DFT results

1. triclinic rubidium lead oxide Rb2Pb4O7 (P-1, triclinic): DFT-r2SCAN shear modulus 19 GPa, Young's modulus 49 GPa
2. hexagonal YPdPb intermetallic (P-62m, hexagonal): DFT-r2SCAN volume 22.6 Å³/atom
3. orthorhombic calcium nickel germanide Ca3Ni2Ge7 (Cmmm, orthorhombic): DFT-r2SCAN formation energy -0.45 eV/atom
4. triclinic Ba8Bi8In8IrO48Sr7 (1-11) (P1, triclinic): DFT-PBEsol surface energy 0.82 J/m2
5. tetragonal barium manganese oxide Ba3MnO5 (I4/mcm, tetragonal): r2SCAN+U net magnetic moment 0.00 μB/atom
6. Li2InAlTe4 (C2), (102) surface: r2SCAN+rVV10 surface energy 0.48 J/m2
7. tetragonal Ag8Ba16LaO32Sc7 (I4/mmm, tetragonal): DFT-r2SCAN density 5.67 g/cm³, energy above competing phases 29 meV/atom, cohesive energy 5.45 eV/atom
8. Hf3HgC (Cmcm): DFT-r2SCAN shear modulus 94 GPa, Young's modulus 234 GPa